First-principles data

Crystal & Space group & Case & Method & Remark & Result \\
\hline
CoRuSi$_{3}$V & #160 & - & r2SCAN+SOC & - & N(E) within ~0.4 eV of E$_{F}$ 0.545 states/eV per atom \\
Be$_{6}$CdHgS$_{8}$ & #216 & - & PET-MAD-S 1.6 (machine-learned potential) & - & modulus of rigidity (Hill average) 39.23 GPa; VRH-averaged elastic modulus E 102.0 GPa; ω$_{max}$(Γ) of the simulation cell 569.9 cm^-1; ΔH$_{mix}$ relative to Be$_{3}$HgS$_{4}$ (P-43m) and Be$_{3}$CdS$_{4}$ (P-43m) -0.180 meV/atom; Poisson's ratio (Voigt–Reuss–Hill average) 0.300; polycrystalline longitudinal sound velocity 6.005 km s⁻¹ \\
Al$_{2}$CuPt & #225 & neutral Pt$_{Al}$ center, 32-atom cell, from the pure elements & r2SCAN & - & defect formation enthalpy ΔH$_{f}$ 0.21 eV \\
Al$_{4}$Cr & #87 & (1 0 1) face, 12.1 Å film & HISS & doubtful: it includes the strain energy of another functional's geometry & γ$_{surf}$ 0.15 J/m2 \\